{"formula": "InGaS2", "sg": "P6_3mc, #186", "xc": "r²SCAN", "electronic permittivity by r2SCAN": 6.08}
{"formula": "SbSBr", "sg": "Pnma, #62", "xc": "optB86b-vdW", "formation energy [eV/atom]": -0.49}
{"formula": "KNO2", "sg": "Cm, #8", "xc": "r2SCANh", "theoretical least direct gap [eV]": 4.09, "density [g/cm³]": 1.96, "energy above competing phases [meV/atom]": 22, "experimental value": "density = 1.915 g/cm³ (monoclinic)"}
{"formula": "K2CdNiF6", "sg": "Fm-3m", "xc": "r²SCAN", "density [g/cm³]": 4.11, "energy above competing phases [meV/atom]": 14, "cohesive energy [eV/atom]": 3.93}
{"formula": "Sn3Se4", "sg": "I-43d, #220", "xc": "GGA-PBE", "magnetic moment [μB/atom]": 0.00}
{"formula": "Sb2Te2S", "sg": "R-3m, #166", "xc": "r2SCAN+D4", "density [g/cm³]": 5.84, "energy above competing phases [meV/atom]": 6}
{"formula": "RbFeOF2", "sg": "Cm, #8", "xc": "r2SCAN+U", "volume [Å³/atom]": 13.6}
{"formula": "Tl2IBr", "sg": "Fm-3m", "xc": "r²SCAN", "electronic permittivity by r2SCAN": 6.10}
{"formula": "MgBeSi", "sg": "P4/nmm", "xc": "r²SCAN", "formation energy [eV/atom]": 0.01}
{"formula": "Na2PuF6", "sg": "P-3, #147", "xc": "r²SCAN", "formation energy [eV/atom]": -3.55}
{"formula": "MgAl2H8", "sg": "P2", "case": "no spin", "xc": "vdW-DF-cx", "theoretical least direct gap [eV]": 2.73}
{"formula": "LiBePO4", "sg": "Pc, #7", "xc": "r2SCAN0", "formation energy [eV/atom]": -2.76}
{"formula": "KCuMn3S4", "sg": "Ima2, #46", "xc": "GGA-PBE", "volume [Å³/atom]": 23.5}
{"formula": "ZnIn2S4", "sg": "Cmc21", "xc": "GGA-PBE", "formation energy [eV/atom]": -0.53}
{"formula": "antifluorite K2PdCl6", "xc": "r2SCAN+rVV10", "density [g/cm³]": 2.96, "energy above competing phases [meV/atom]": -117, "cohesive energy [eV/atom]": 3.04}
{"formula": "ZnCrF5", "sg": "C2/c, #15", "xc": "r2SCAN+U", "formation energy [eV/atom]": -2.81}
{"formula": "TiVBr2Cl2", "sg": "P2/c", "xc": "r2SCAN+rVV10", "density [g/cm³]": 3.91, "energy above competing phases [meV/atom]": 129, "cohesive energy [eV/atom]": 4.02}
{"formula": "La2GeI2", "sg": "R-3m, #166", "xc": "HSE", "theoretical band gap [eV]": 0.67}
{"formula": "Ag2Se", "sg": "P-4m2, #115", "xc": "GGA-PBE", "density [g/cm³]": 1.97, "energy above competing phases [meV/atom]": 145, "cohesive energy [eV/atom]": 2.51, "experimental value": "Ag2Se (P212121): cohesive energy = 2.91 eV per atom (heats of formation); Ag2Se (α, orthorhombic, P212121): density = 8.25 g/cm³ (pycnometric)"}
{"formula": "Ni2HfGa", "sg": "Fm-3m, #225", "xc": "r²SCAN", "shear modulus [GPa]": 39, "Young's modulus [GPa]": 108}
{"formula": "Bi2Ge2Po2Te3", "sg": "P3m1, #156", "xc": "r2SCAN+D4", "density [g/cm³]": 7.81, "energy above competing phases [meV/atom]": 63}
{"formula": "Ni5Zr3Te6", "sg": "Cm, #8", "xc": "r2SCAN+rVV10", "density [g/cm³]": 6.94, "energy above competing phases [meV/atom]": 90, "cohesive energy [eV/atom]": 4.72, "states at Fermi level [per eV per atom]": 0.30}
{"formula": "CaEu4N3", "sg": "R3m, #160", "xc": "r²SCAN", "remark": "the magnetic order is undecided", "largest atomic moment [μB]": 6.65, "magnetisation [T]": 0.00, "size of the spin polarisation at Fermi level [%]": 0.0, "lead of parallel spins over the best other order [meV per magnetic atom]": -1}
{"formula": "GdNi2Si2", "sg": "I4/mmm, #139", "xc": "r²SCAN", "formation energy [eV/atom]": -0.84}